Calculated properties

[r²SCAN+rVV10//rev-vdW-DF2] Ru(acac)3* decomposition to Ru(acac)2* and acac* over Ru(101̄5), acac: acetylacetonate (remark: this method puts whole depositions too far uphill): energy of reaction with all species adsorbed separately = -1.66 eV
[r²SCAN+rVV10//rev-vdW-DF2] the reaction CH2CH(CH2)O* + O* → CH2CH(CH)O* + OH* on Mo(111) (remark: not checked against measurements): energy of reaction with all species adsorbed separately = 0.32 eV